First-principles data

r2SCAN on r2SCAN+rVV10 geometries predicts that a C atom (bonded to 3 H and S) of intact adsorbed MeSO3H on hydroxylated (1̄11) surface of monoclinic HfO₂ with 2.3 terminal and 2.3 bridging OH groups per nm² (areal coverage of 0.76 per square nanometer) (remark: at best metastable, as a reacted form is lower) has a ground-state QTAIM charge of C of -0.12 e, a Bader charge on core-ionised C, counting the hole's positive charge of -1.21 e and a Bader electrons gained by the adsorbate upon core-hole creation (overestimates the charge transfer) of 0.12.
HISS predicts that interstitial hydrogen close to the interface of a-HfO₂ on 1L WSe₂ (0.4 Å into the monolayer WSe2 from interface 1, bonded to 1 O at charge +1, bonded to 1 Hf at charge -1, Fermi level at the VBM of monolayer WSe2, against H2 molecules) (remark: one site in one model; its depth differs with its charge; not checked against measurements) has a ΔHf (q = +1) of -0.87 eV and a ΔHf (q = -1) of 1.91 eV.
rev-vdW-DF2 predicts that the band of the Si-O stretch of O bonded to Mo and Si (mixed with the Mo-O stretch of O bonded to Mo and Si; bend of OH bonded to Si; one mode per cell) at the reacting site after the step O-H* + MoO2Cl2 → O-MoO2Cl* + HCl on OH/H-terminated Si(100)-(2×1) (one of each per dimer, all OH on the same side of the dimer row) (in-plane cell area of 1.2 nm²) (remark: not checked against measurements; the product may have lower forms) has an IR intensity per cell with the field normal to the surface of 19 km/mol.
ωB97X-D3(BJ) gives gaseous SiHBr2⁺ (singlet, cation of: dibromosilyl radical) a harmonic wave number ν̃ of vibration 1 of 6 in order of increasing energy of 137 1/cm, a harmonic wave number ν̃ of vibration 2 of 6 in order of increasing energy of 448 1/cm, a harmonic wave number ν̃ of vibration 3 of 6 in order of increasing energy of 509 1/cm, a harmonic wave number ν̃ of vibration 4 of 6 in order of increasing energy of 617 1/cm, a harmonic wave number ν̃ of vibration 5 of 6 in order of increasing energy of 800 1/cm and a harmonic wave number ν̃ of vibration 6 of 6 in order of increasing energy of 2352 1/cm.
optB88-vdW//rev-vdW-DF2 predicts that Al(CH₃)/CoAl(110), Al/Co-terminated surface (in-plane cell area 0.91 nm²) (remark: not checked against measurements; at best metastable in rev-vdW-DF2; a forced packing, past saturation) has a ΔEf per adsorbate at 11.0 nm^-2 vs. Al(s), CH₄(g), H₂(g), mean of -0.08 eV.
HSE gives strontium-doped wurtzite ZnO (25% of cation sites) (0 GPa, Zn₃₆Sr₁₂O₄₈ quasirandom supercell, single configuration) (remark: not checked against measurements) a cell length a of 3.426 angstrom and a c-axis lattice parameter of 5.387 angstrom.
PBE0-D3(BJ) predicts that gaseous TaCl5(py) (py: pyridine) has a dipole moment of 6.81 D, an energy of the highest-lying occupied molecular orbital of -8.29 eV, a calculated HOMO/LUMO gap, ΔEH-L of 5.09 eV, an E_ZPE of 258.1 kJ/mol, a molar entropy under standard conditions of pressure, 298 K of 508 J/(mol K) and a harmonic IR peak position of the most intense band of 353 1/cm.
CCSD(T)//PBE0-D3(BJ) gives the gas-phase reaction TaCp(CO)4 → Ta(CO)4 + Cp (remark: not checked against measurements) a ΔrH(298 K) of 525.4 kJ/mol.
HSE06 on r2SCAN geometries predicts that an H atom (of a hydroxyl; nearest O at 0.968 and 2.79 Å; its O has Zn at 2.09 Å (which has 4 O), In at 2.32 Å (6 O), In at 2.39 Å (5 O)) at interstitial H (charge +1; as a hydroxyl; nearest metals Zn at 2.6 Å, In at 2.7 Å, In at 2.7 Å, In at 2.9 Å and Zn at 2.9 Å) in amorphous phase of In-Ga-Zn-O with 5:1:6 cation stoichiometry (remark: such values missed their lab check, which had only other elements; a learned potential made the glass) has a ²H quadrupole coupling constant C_Q of 0.306 MHz and an asymmetry ηQ of the quadrupole coupling tensor of 0.03.
HSE06 on r2SCAN geometries predicts that a Zn atom (bonded to 4 O; 3.42 Å from the defect) at an O vacancy (charge 0; the missing O was bonded to 1 In, 1 Ga and 2 Zn; nearest metals Zn at 1.5 Å, Ga at 2.0 Å, Zn at 2.3 Å, In at 2.9 Å and Ga at 3.3 Å) in amorphous InGaZnO₄ (a-InGaZnO₄) (remark: such values missed their lab check; a learned potential made the glass; the sign means little, as η is near 1) has a zinc-67 quadrupolar coupling C_Q of 17.6 MHz.
r2SCAN+rVV10 on r2SCAN geometries predicts that one impact of a neutral 15 eV Ar atom on two-dimensional MoS₂ monolayer (incident along the normal, aimed at a point 0.1 Å from the highest Mo atom, on a line that passes 1.77 Å from S at the top and 1.80 Å from S at the top, slab at 0 K, at the moment of the greatest force on the projectile) (remark: not checked against measurements; one trajectory, not a mean) has a system potential energy measured from that of the unperturbed target and the free projectile of 8.84 eV.
transition-state theory on r2SCAN+rVV10 gives tetrakis(dimethylamido)titanium adsorbed on a full inhibitor layer of bis(dimethylamino)dimethylsilane (bound by SiMe2(NMe2)2 + H* → SiC4H12N* + C2H7N; 2.0 per nm²), less one molecule per cell, on a-TiO₂ (4.1 OH/nm²) (A = 1.46 nm² per cell) (remark: not checked against measurements; one patch of a glass that a learned potential made; with estimated vibrations) an activation energy of non-dissociative desorption at 250 °C (Arrhenius) of 1.41 eV, a lg(A/s⁻¹) for desorption of the undissociated molecule, T = 250 °C of 24.3, a log10(k_des/s⁻¹) for molecular desorption at 150 °C of 7.5, a log10(k_des/s⁻¹) for molecular desorption at 250 °C of 10.7 and a log10(k_des/s⁻¹) for molecular desorption at 350 °C of 12.9.
GGA-PBEsol gives an α-In2Se3-type monolayer of Ga2S3 (at -4% biaxial strain, in a form with sixfold metals and the middle anion moved along a lattice vector, on the polar form's lattice) (remark: not checked against measurements) an E − E_polar of 55.80 meV per 5-atom cell.
RPA@PBEsol//r2SCAN+rVV10 gives AlMe3 adsorbed on fluorinated β-Ga2O3(010), with 2.9 terminal F and 8.7 bridging F per nm² (not dissociated, surface concentration 0.73E14 cm-2) (remark: not checked against measurements; partly dissociated, with a bond stretched by over 18%; counts from the monomer, though the vapour can be largely dimers; the surface is metastable, as it has a lower form; at best metastable, as a reacted form is lower in r2SCAN+rVV10) an E_slab+ads − E_slab − E_ads,free of -1.78 eV.
ωB97M-V//ωB97X-D3(BJ) gives the gas-phase dissociation AsHBr2⁻ → AsHBr⁻ + Br (remark: not checked against measurements) a dissociation energy at 0 K of 2.80 eV.
rev-vdW-DF2 gives B2H6 adsorbed on bare Ni(111) (coverage 1.20 per nm², intact) (remark: at best metastable, as a reacted form is lower in r2SCAN+rVV10) a minimum B-Ni distance between adsorbate B and surface Ni of 2.08 angstrom.